{"compound": "V₃FeN", "space_group": "Cmcm", "method": "r2SCAN", "density of states N(E) averaged over approximately E_F ± 0.4 eV [states/eV per atom]": 0.892}
{"compound": "NbTi₃O₈", "space_group": "Cm", "method": "GFN1-xTB (tight binding)", "density of states N(E) averaged over approximately E_F ± 0.4 eV [states/eV per atom]": 0.515}